Simulation summary

With vdW-DF2, we obtain for CF on the bare CoSi₂(111) surface, terminated by a complete Si-Co-Si trilayer (coverage 0.91 per nm², intact) (remark: not checked against measurements; at best metastable, as a reacted form is lower in r2SCAN+rVV10; a bond of the surface opens) an electronic adsorption energy ΔE_ads, exothermic negative of -2.97 eV.
With ωB97M-V//r²SCAN+rVV10, we obtain for InMe3 adsorbed on Si(100)-(2×1), with one F on each dimer atom (coverage 0.85 per nm², intact) (remark: not checked against measurements; at best metastable, as a reacted form is lower in r2SCAN+rVV10) an electronic adsorption energy ΔE_ads, exothermic negative of -0.56 eV.
Calculations on SiMeCl3 adsorbed on α-cristobalite SiO2(101) with 2.4 OSiMe3 and 2.4 OH per nm² (coverage 0.61 per nm², intact) with rev-vdW-DF2//r²SCAN+rVV10 (remark: not checked against measurements; one of several forms of this termination) yield an electronic adsorption energy ΔE_ads, exothermic negative of -0.37 eV.
With HSE06-D3//r²SCAN+rVV10, we obtain for 3-hexyne adsorbed on hydroxylated α-Al2O3(0001), with 15.3 bridging OH per nm² (coverage 0.73 per nm², intact) (remark: not checked against measurements) an electronic adsorption energy ΔE_ads, exothermic negative of -0.83 eV.
With r²SCAN+rVV10, we obtain for HfCp2Me2 adsorbed on TiN(111), with a full layer of O in the places of the next N (coverage 1.08 per nm², intact) (remark: not checked against measurements; an idealized termination; a bond of the surface opens) an electronic adsorption energy ΔE_ads, exothermic negative of -0.78 eV.
With rev-vdW-DF2, we obtain for atomic O adsorbed on Cu(100), with half a layer of Cl in fourfold hollows (c(2×2)) (coverage 0.99 per nm²) (remark: not checked against measurements) an electronic adsorption energy ΔE_ads, exothermic negative of -4.04 eV and an E_ads (vs. ½ O₂) of -0.96 eV.
Calculations on SiH₄ adsorbed on Ru(0001) already carrying 7.9 O adatoms per square nanometre (1.02 nm² cell) with r²SCAN+rVV10//rev-vdW-DF2 (remark: the same calculation in rev-vdW-DF2 missed its lab check on clean surfaces; it may split as it lands) yield an adsorbate binding energy (negative = attractive) of -2.27 eV.
Calculations on TiCl₄ on aminated m-HfO₂(001) with 3.8 nm⁻² of bridging NH₂ and 3.8 nm⁻² of bridging OH (coverage 0.95 per nm², intact) with RPA+rSE@PBEsol//r²SCAN+rVV10 (remark: not checked against measurements; the surface is metastable, as it has a lower form) yield an electronic adsorption energy ΔE_ads, exothermic negative of -2.05 eV.
Calculations on the TiBr₄/NiAl(110) adsorption system with a bare substrate (coverage 1.08 per nm², intact) with r²SCAN+rVV10 (remark: this method missed its lab check) yield an electronic adsorption energy ΔE_ads, exothermic negative of -1.89 eV.
Calculations on H2S adsorbed on β-Si3N4(0001) with 6.0 OH and 6.0 NH per nm² (coverage 0.67 per nm², intact) with HSE06-D3//r²SCAN+rVV10 (remark: not checked against measurements; the surface is metastable, as it has a lower form) yield an electronic adsorption energy ΔE_ads, exothermic negative of -0.37 eV.
With ωB97M-V//r²SCAN+rVV10, we obtain for hexafluoroacetylacetone (enol) adsorbed on bare anatase TiO2(101) (coverage 0.86 per nm², intact) (remark: not checked against measurements; at best metastable, as a reacted form is lower in r2SCAN+rVV10) an electronic adsorption energy ΔE_ads, exothermic negative of -1.34 eV.
With r²SCAN+rVV10, we obtain for SiH3(NMe2) adsorbed on hydroxylated bixbyite In2O3(111), with 3.4 bridging OH per nm² (coverage 0.56 per nm², intact) (remark: not checked against measurements; a bond of the surface opens) an electronic adsorption energy ΔE_ads, exothermic negative of -1.52 eV.
With rev-vdW-DF2, we obtain for Ir(CH2CHCH2)(CO)3 adsorbed on Ir(211) precovered with 5.5 H per nm² (1.82 nm² cell) (remark: this method missed its lab check on clean surfaces; an adsorbed state may be short-lived; only a state on top of the layer, and a chemisorbed one may have been missed; it may split as it lands) an adsorbate binding energy (negative = attractive) of -0.51 eV.
Calculations on CH₃CHCH₂ adsorbed on the Al-terminated Al₃Ti(110) surface with rev-vdW-DF2 (remark: this method missed its lab check) yield an adsorbate binding energy (negative = attractive) of -0.41 eV and a formation energy relative to CH₄(g) and H₂(g) of 2.42 eV.
With RPA@PBEsol//r²SCAN+rVV10, we obtain for H2O adsorbed on graphite(0001) (coverage 0.77 per nm², intact) an electronic adsorption energy ΔE_ads, exothermic negative of -0.09 eV.
Calculations on H₂ adsorbed on the (111) face of NiSi terminated by both nickel and silicon and already bearing 10.4 silicon adatoms per square nanometer (1.16 nm² cell) with RPBE//rev-vdW-DF2 (remark: the same calculation in rev-vdW-DF2 missed its lab check on clean surfaces) yield an adsorbate binding energy (negative = attractive) of 0.03 eV and a shift in adsorption energy vs. the clean surface (positive if weaker) of 0.01 eV.
Calculations on AlMe3 adsorbed on 4H-SiC(000-1), with one H on each top C atom (coverage 1.02 per nm², intact) with r²SCAN+rVV10 (remark: not checked against measurements; counts from the monomer, though the vapour can be largely dimers) yield an electronic adsorption energy ΔE_ads, exothermic negative of -0.45 eV.
With rev-vdW-DF2, we obtain for SiH2Cl2 adsorbed on Co/Si-terminated CoSi(100) (remark: this method missed its lab check; some starts fell apart, so it may be short-lived) an adsorbate binding energy (negative = attractive) of -1.66 eV and a formation energy relative to HCl(g), SiH₄(g) and H₂(g) of -3.25 eV.
Calculations on RuCp2 adsorbed on bare InP(110) (coverage 0.68 per nm², intact) with rev-vdW-DF2//r²SCAN+rVV10 (remark: the same calculation in r2SCAN+rVV10 missed its lab check) yield an electronic adsorption energy ΔE_ads, exothermic negative of -0.64 eV.
With HSE06-D3//r²SCAN+rVV10, we obtain for In(acac)3 adsorbed on hydroxylated wurtzite ZnO(0001), with 5.6 bridging OH per nm² (coverage 0.69 per nm², intact) (remark: not checked against measurements; partly dissociated, with a bond stretched by over 18%; the slab has an unscreened polarization field; a bond of the surface opens) an electronic adsorption energy ΔE_ads, exothermic negative of -2.32 eV.
Calculations on RuCp2 adsorbed on bare monoclinic ZrO2(-111) (coverage 0.75 per nm², intact) with RPA@PBEsol//r²SCAN+rVV10 (remark: not checked against measurements) yield an electronic adsorption energy ΔE_ads, exothermic negative of -0.73 eV.
Calculations on CH₂ adsorbed on the bare (0001) facet of Co (coverage 1.19 per nm², intact) with r²SCAN+rVV10 (remark: this method missed its lab check) yield an electronic adsorption energy ΔE_ads, exothermic negative of -3.97 eV.
With RPBE//rev-vdW-DF2, we obtain for HF(ads) on W(110) (remark: the same calculation in rev-vdW-DF2 missed its lab check) an adsorbate binding energy (negative = attractive) of -0.04 eV.
With rev-vdW-DF2, we obtain for MoO₂Cl adsorbed on the Si-terminated Mo₅Si₃(110) surface (remark: this method missed its lab check) an adsorbate binding energy (negative = attractive) of -4.11 eV and a formation energy referenced to solid Mo and gas-phase HCl, H₂O and H₂ of -2.33 eV.
With rev-vdW-DF2, we obtain for SiI3CH3 adsorbed on Si-terminated Mo3Si(110) (remark: this method missed its lab check) an adsorbate binding energy (negative = attractive) of -2.17 eV and a formation energy ΔEf with respect to gaseous CH₄, SiH₄, HI and H₂ of -4.12 eV.
Calculations on CH₂CHOH(ads) on Mo(110) with optB88-vdW//rev-vdW-DF2 (remark: the same calculation in rev-vdW-DF2 missed its lab check) yield an adsorbate binding energy (negative = attractive) of -1.76 eV and a formation energy relative to CH₄(g), H₂O(g) and H₂(g) of 1.15 eV.
Calculations on Al(CH3CH(CH2)CH3)2(hfac) adsorbed on Al-terminated θ-CuAl2(001) (hfac: hexafluoroacetylacetonate) with rev-vdW-DF2 (remark: this method missed its lab check) yield an adsorbate binding energy (negative = attractive) of -2.69 eV and a formation energy E_f with respect to solid aluminum and gaseous CH₄, H₂O, HF and H₂ of 10.35 eV.
Calculations on SiH2Cl2 adsorbed on GaN(0001), with OH on three in four of the top Ga atoms and H2O on the rest (coverage 0.95 per nm², intact) with r²SCAN+rVV10 in VASP (remark: not checked against measurements; the slab has an unscreened polarization field; the surface is metastable, as it has a lower form; at best metastable, as a reacted form is lower in r2SCAN+rVV10; a bond of the surface opens) yield an electronic adsorption energy ΔE_ads, exothermic negative of -0.69 eV.
With r²SCAN+rVV10, we obtain for benzaldehyde adsorbed on Si0.5Ge0.5(100)-(2×1), with one H on each dimer atom (coverage 0.82 per nm², intact) (remark: not checked against measurements; one random arrangement of the alloy; at best metastable, as a reacted form is lower in r2SCAN+rVV10) an electronic adsorption energy ΔE_ads, exothermic negative of -0.44 eV.
With ωB97M-V//r²SCAN+rVV10, we obtain for adsorbed AlCl₃ on a bare α-MoO₃ (010) surface (coverage 0.77 per nm², intact) (remark: not checked against measurements; counts from the monomer, though the vapour can be largely dimers) an electronic adsorption energy ΔE_ads, exothermic negative of -1.02 eV.